First-principles data

IrAs3O9 (space group C2/c) by HSE06 hybrid DFT → theoretical minimum vertical gap between the valence and conduction bands 2.10 eV